rVV10+U run on cubic perovskite SrFeO3 (Pm-3m) finished: lowest zone-centre optic mode frequency (negative when imaginary) = 152.1 cm^-1
r²SCAN run on InAl2P2As (P3m1), +1.5% biaxial strain in the (10-10) plane finished: lowest zone-centre optic mode frequency (negative when imaginary) = 61.86 cm^-1, lattice thermal conductivity (κ_xx + κ_yy + κ_zz)/3 at 300 K = 24.12 W m-1 K-1, κ_L perpendicular to c at 300 K = 29.02 W m-1 K-1, lattice thermal conductivity in the c direction at 300 K = 14.32 W m-1 K-1, directionally averaged lattice thermal conductivity at 300 K without isotope scattering = 24.15 W m-1 K-1
r²SCAN+D3(BJ) run on GeAsSe (Pnna), -1.5% biaxial strain in the (001) plane finished: lowest zone-centre optic mode frequency (negative when imaginary) = 24.66 cm^-1
GGA-PBEsol run on MgZnPt2O6 (R3) finished: lowest zone-centre optic mode frequency (negative when imaginary) = 139.2 cm^-1
GGA-PBEsol run on Cs2KNaOI2 (Immm) finished: lowest zone-centre optic mode frequency (negative when imaginary) = 24.91 cm^-1, mean high-frequency relative permittivity = 3.285, directionally averaged long-wavelength refractive index = 1.812
HSE run on Mg2Si (Fm-3m), +1.5% biaxial strain in the (110) plane finished: lowest zone-centre optic mode frequency (negative when imaginary) = 249.7 cm^-1
WC run on SrAgZnGa (R3m) finished: lowest zone-centre optic mode frequency (negative when imaginary) = 59.42 cm^-1
HSE run on SrPdP (I4_1md), -1.5% uniaxial strain along [100] finished: lowest zone-centre optic mode frequency (negative when imaginary) = 95.12 cm^-1